| Crystal | Space group | System | Theory | Volume in the local-density approximation [Å3/atom] | LDA formation energy [eV/atom] |
|---|---|---|---|---|---|
| Hf3SiC2 | P63/mmc | compare: mixture | DFT-LDA | 13.92 | -0.945 |